Calculations on LaScMn2Si2C (Cm) with r²SCAN yield a magnetic moment per atom of 0.01 μ_B/atom.
With r²SCAN, we obtain for FePd14Au (Amm2) a magnetic moment per atom of 0.52 μ_B/atom.
Calculations on the Ce-Mg-Pt-Ga compound Ce3Mg2Pt3Ga (Amm2, no. 38) with r²SCAN yield a magnetic moment per atom of 0.34 μ_B/atom.
With r²SCAN, we obtain for the barium iridium boride Ba7Ir12B12 (R-3m, no. 166) a magnetic moment per atom of 0.03 μ_B/atom.
With r²SCAN+rVV10, we obtain for the mercury chromium tantalum selenide Hg2CrTa2Se6 (C2/m, no. 12) a magnetic moment per atom of 0.18 μ_B/atom.
With r²SCAN, we obtain for NaTcF6 (R-3) a magnetic moment per atom of 0.25 μ_B/atom.
Calculations on the Hf-Cr-Fe-Al compound HfCrFeAl (F-43m, no. 216) with r²SCAN yield a magnetic moment per atom of 0.75 μ_B/atom.
With r²SCAN+rVV10, we obtain for RbPaTe2Cl (P21/m) a magnetic moment per atom of 0.00 μ_B/atom.
With r²SCAN, we obtain for the V-W-Ru compound V4WRu5 (P4/mmm, no. 123) a magnetic moment per atom of 0.24 μ_B/atom.
With r²SCAN, we obtain for PuFe2GeC (Cmcm) a magnetic moment per atom of 0.00 μ_B/atom.
With r²SCAN+U+rVV10, we obtain for Co5(TeO3)4Cl2 (C2/c, no. 15) a magnetic moment per atom of 0.00 μ_B/atom.
Calculations on the copper magnesium nickel oxide CuMg30NiO32 (P4/mmm, no. 123) with r²SCAN+U yield a magnetic moment per atom of 0.05 μ_B/atom.
With r²SCAN+U, we obtain for the francium thallium cerium fluoride Fr2TlCeF6 (Fm-3m, no. 225) a magnetic moment per atom of 0.10 μ_B/atom.
Calculations on RbFe(CO3)2 (R-3, no. 148) with r²SCAN+U yield a magnetic moment per atom of 0.00 μ_B/atom.
Calculations on the palladium vanadium telluride Pd3VTe8 (C2/m, no. 12) with r²SCAN+rVV10 yield a magnetic moment per atom of 0.00 μ_B/atom.
With r²SCAN, we obtain for the lanthanum gallium silicide La2GaSi (Amm2, no. 38) a magnetic moment per atom of 0.25 μ_B/atom.
Calculations on the neptunium cobalt germanide NpCoGe2 (Cmcm, no. 63) with r²SCAN yield a magnetic moment per atom of 0.00 μ_B/atom.
With r²SCAN+U, we obtain for Ba2V(BO3)2 (C2/m, no. 12) a magnetic moment per atom of 0.00 μ_B/atom.
Calculations on the magnesium cobalt manganese oxide MgCo2Mn2O8 (Imm2, no. 44) with r²SCAN+U yield a magnetic moment per atom of 0.00 μ_B/atom.
With r²SCAN, we obtain for the Mg-Co-In compound Mg2CoIn (Cmcm, no. 63) a magnetic moment per atom of 0.35 μ_B/atom.
With r²SCAN+U, we obtain for InGeMoO6 (P42nm, no. 102) a magnetic moment per atom of 0.00 μ_B/atom.
With r²SCAN, we obtain for the Ti-Co-Ni compound Ti2CoNi5 (Pbam, no. 55) a magnetic moment per atom of 0.09 μ_B/atom.
With r²SCAN+U, we obtain for the potassium lithium cerium bromide KLi2CeBr6 (R3, no. 146) a magnetic moment per atom of 0.10 μ_B/atom.
Calculations on the Ta-Fe compound Ta3Fe2 (P4/mmm, no. 123) with r²SCAN yield a magnetic moment per atom of 0.39 μ_B/atom.
Calculations on the potassium zinc cobalt fluoride K2ZnCoF6 (P4/mmm, no. 123) with r²SCAN+U yield a magnetic moment per atom of 0.00 μ_B/atom.
Calculations on Ni2P2O7 (C2/m) with r²SCAN+U yield a magnetic moment per atom of 0.00 μ_B/atom.
With r²SCAN, we obtain for the strontium gallium osmium oxide Sr2GaOsO6 (Fm-3m, no. 225) a magnetic moment per atom of 0.00 μ_B/atom.
With r²SCAN+rVV10, we obtain for Ba2Sr4As3O2 (I4/mmm, no. 139) a magnetic moment per atom of 0.00 μ_B/atom.
With r²SCAN, we obtain for the Ni-Ir-Cu compound Ni12IrCu3 (P4/mmm, no. 123) a magnetic moment per atom of 0.53 μ_B/atom.
Calculations on Li2PuO4 (Pnma) with r²SCAN yield a magnetic moment per atom of 0.29 μ_B/atom.
Calculations on Li3MnFe2(BO3)3 (P1, no. 1) with r²SCAN+U yield a magnetic moment per atom of 0.00 μ_B/atom.
Calculations on Cu2MoO4(SeO3) (P21/c, no. 14) with r²SCAN+rVV10 yield a magnetic moment per atom of 0.00 μ_B/atom.